| Crystal | Space group | System | Method | Result |
|---|---|---|---|---|
| HfNbB4 | Immm | - | RPBE | H adsorption energy (RPBE) -0.61 eV |
| TlCl | Cmcm | (010) surface | HSE06, as a correction to r2SCAN+rVV10 | HSE06-calculated ionization energy (IE) 5.63 eV; electron affinity (EA) from the HSE06 hybrid functional 2.58 eV |
| Ca2LaIr | Cmcm, No. 63 | - | r2SCAN+rVV10 | crystal density 5.50 g/cc; energy above the convex hull of competing phases 7 meV atom⁻¹; atomisation energy per atom 4.46 eV atom⁻¹; DOS at the Fermi level 0.46 per eV per atom |
| TaGe | P213 | interstitial F | r2SCAN meta-GGA | interstitial fluorine binding energy 0.98 eV; volume change on inserting one F atom 10.0 Å3; change in the cell's net magnetic moment due to a single fluorine interstitial 0.00 Bohr magnetons |